* Y8SbTe4Se3 (R-3m): r2SCAN+rVV10 spectral width of the indefinite-permittivity range 0.31 eV, mean imaginary part of the interband dielectric function from 800 to 2500 nm 17
* NaNbN2 (R-3m): r²SCAN V/N 11.9 Å^3/atom
* double perovskite Ca2FeWO6 (P21/c): r2SCAN+U dNN(W–O) 1.92 Å, dNN(Fe–O) 2.06 Å, dNN(Ca–O) 2.33 Å
* Ba3Mn2V4O14F2 (C2/m): r2SCAN+U bulk modulus 58 GPa
* Na3Pu2TiS6 (C2/m): r²SCAN dNN(Ti–S) 2.56 Å, dNN(Pu–S) 2.77 Å, dNN(Na–S) 2.85 Å
* CsSrMn2I8 (P-3): r2SCAN+U+rVV10 principal EFG component Vzz at the Cs site 0.16 ×10²¹ V/m², η of the EFG at Cs 0.00, magnitude of the Cs quadrupole coupling constant 0.013 MHz, max. NQR freq. (Cs) 0.003 MHz, principal EFG component Vzz at the Sr site -1.75 ×10²¹ V/m², η of the EFG at Sr 0.00
* GaTeI (P21/c): r2SCAN+rVV10 E_form -0.49 eV atom⁻¹
* Sr2AgSb2 (C2/m): r2SCAN+rVV10 imaginary part of the interband dielectric function at 0.5 eV 0.42, imaginary part of the interband dielectric function at 0.75 eV 0.80, imaginary part of the interband dielectric function at 1 eV 2.1, imaginary part of the interband dielectric function at 1.25 eV 6.5, imaginary part of the interband dielectric function at 1.5 eV 6.5, imaginary part of the interband dielectric function at 2 eV 15